[r2SCAN (VASP, relaxed, k points: 4)] P for Si in the film (site 2, with 1 Ti, 2 Ge and 2 Si as neighbours) at a contact of amorphous Ti0.50(Si,Ge)0.50 on Si0.5Ge0.5, sample 15: segregation energy ΔE_seg vs. bulk = -0.64 eV, shift in the Schottky barrier for electrons = -0.143 eV, extra volume due to the impurity atom = 2.11 Å^3
[r2SCAN (VASP, unrelaxed, cells: 4, k points: 2)] B for Si in plane 2 (site 1, with 4 Si as neighbours) at a contact of amorphous Ti0.50Si0.50 on Si, sample 14: segregation energy ΔE_seg vs. bulk = -0.73 eV, shift in the Schottky barrier for electrons = 0.172 eV
[HSE06 with spin–orbit coupling] substitutional As on Si site 2 (1 Ti and 4 Si neighbours) in plane 1 of the a-Ti0.50Si0.50/Si contact (wide sample 9): segregation energy ΔE_seg vs. bulk = -1.04 eV, shift in the Schottky barrier for electrons = -0.109 eV